Computed values

compound; system; method; remark; result
vacuum-separated HfO2 (110) slab containing 8 cation layers and constructed from the monoclinic structure (space group P21/c); at -3% biaxial strain, bare; r2SCAN+rVV10; "the same calculation in HSE06 missed its lab check; the k-mesh can miss a band edge"; ionisation energy from the bulk band edge (mean of both faces) 6.45 eV
free-standing (101) slab of tetragonal (P42/nmc) Hf0.5Zr0.5O2 with 6 cation layers; indexed on a 3.6 × 3.6 × 5.2 Å cell, Hf and Zr in alternate planes, bare, doped with 1 Si for Hf per 45 Å² cell, dopants in the middle layers; r2SCAN+rVV10; "not checked against measurements; the k-mesh can miss a band edge"; "ionisation energy on the higher-vacuum-level side 7.17 eV; ionisation potential referenced to the lower of the two faces' vacuum levels 7.07 eV; electron affinity referenced to the higher of the slab's two vacuum levels 3.08 eV; depth of the conduction band minimum below the lower of the two surface vacuum levels 2.98 eV; computed band gap Eg (counting any surface states) 4.1 eV"
free-standing TiO2 in the rutile structure (P42/mnm, (100) slab, thickness = 6 cation layers); at +2% biaxial strain, bare; r2SCAN+rVV10; "the same calculation in HSE06 missed its lab check; the k-mesh can miss a band edge"; ionisation energy from the bulk band edge (mean of both faces) 7.62 eV
a free-standing (001) film of 6 cation layers cut from monoclinic (P21/c) Hf0.5Zr0.5O2; Hf and Zr in alternate planes, with 1 HCl taken up on each face per 27 Å² cell; r2SCAN+rVV10; "not checked against measurements; sensitive to the arrangement of H; the k-mesh can miss a band edge"; "ionisation energy on the higher-vacuum-level side 7.69 eV; ionisation potential referenced to the lower of the two faces' vacuum levels 7.02 eV; electron affinity referenced to the higher of the slab's two vacuum levels 3.73 eV; depth of the conduction band minimum below the lower of the two surface vacuum levels 3.06 eV; computed band gap Eg (counting any surface states) 4.0 eV"
freestanding corundum-type Al2O3 (α phase, R-3c) nanosheet with (01-12) faces and a thickness of 10 cation layers; indexed on a 4.8 × 4.8 × 13.0 Å cell, bare; one-shot HSE06 on r2SCAN+rVV10 orbitals and geometries; "not checked against measurements; the k-mesh can miss a band edge"; "mean ionization potential (IP) of the top and bottom surfaces 7.47 eV; electron affinity referenced to the mean vacuum level of the two surfaces 1.61 eV; computed band gap Eg (counting any surface states) 5.9 eV"
freestanding GaN thin film with (10-10) orientation and 6 cation layers derived from the wurtzite structure (P63mc); 2×1 cell, with 5 H2O taken up on each face per 33 Å² cell; r2SCAN+rVV10; "the same calculation in HSE06 missed its lab check; some molecules are loosely bound and turn easily; sensitive to the arrangement of H; the k-mesh can miss a band edge"; ionisation energy from the bulk band edge (mean of both faces) 6.96 eV
freestanding AlN thin film with (0001) orientation and 10 cation layers derived from the wurtzite structure (P63mc); 2×2 cell, with 3 × (OH⁻ added on the positive face and H⁺ added on the negative face) per 33 Å² cell; one-shot HSE06 on r2SCAN+rVV10 orbitals and geometries; "this method missed its lab check; sensitive to the arrangement of H; the k-mesh can miss a band edge"; "bulk-referenced IP on the positive side of the polarization 7.00 eV; ionisation potential from the bulk valence band maximum at the negatively polarised face 4.25 eV"
vacuum-separated HfO2 (001) slab containing 6 cation layers and constructed from the monoclinic structure (space group P21/c); 2×1 cell, bare, doped with 1 La for Hf and 1 interstitial H per 53 Å² cell, dopants in the middle layers; r2SCAN+rVV10; "not checked against measurements; the k-mesh can miss a band edge"; "ionisation energy on the higher-vacuum-level side 7.42 eV; ionisation potential referenced to the lower of the two faces' vacuum levels 7.19 eV; electron affinity referenced to the higher of the slab's two vacuum levels 3.36 eV; depth of the conduction band minimum below the lower of the two surface vacuum levels 3.14 eV; computed band gap Eg (counting any surface states) 4.1 eV"
unsupported 6-cation-layer ZrO2 (100) slab cleaved from the antipolar Pbca phase; indexed on a 10.1 × 5.3 × 5.1 Å cell, with 1 HCl taken up on each face per 27 Å² cell; r2SCAN+rVV10; "the same calculation in HSE06 missed its lab check; sensitive to the arrangement of H; the k-mesh can miss a band edge"; ionisation energy from the bulk band edge (mean of both faces) 8.40 eV
unsupported 4-cation-layer slab model of the (111) surface of cubic fluorite CeO2 (Fm-3m); bare; r2SCAN+rVV10; "not checked against measurements; the k-mesh can miss a band edge"; "mean ionization potential (IP) of the top and bottom surfaces 6.60 eV; electron affinity referenced to the mean vacuum level of the two surfaces 4.47 eV; computed band gap Eg (counting any surface states) 2.1 eV"
free-standing GeO2 in the rutile structure (P42/mnm, (101) slab, thickness = 6 cation layers); at -2% biaxial strain, bare; one-shot HSE06 on r2SCAN+rVV10 orbitals and geometries; "not checked against measurements; the k-mesh can miss a band edge"; "mean ionization potential (IP) of the top and bottom surfaces 8.83 eV; electron affinity referenced to the mean vacuum level of the two surfaces 5.56 eV; computed band gap Eg (counting any surface states) 3.3 eV"
freestanding ZnO thin film with (11-20) orientation and 10 cation layers derived from the wurtzite structure (P63mc); with 3 HF taken up on each face per 29 Å² cell; one-shot HSE06 on r2SCAN+rVV10 orbitals and geometries; "this method missed its lab check; sensitive to the arrangement of H; the k-mesh can miss a band edge"; ionisation energy from the bulk band edge (mean of both faces) 7.87 eV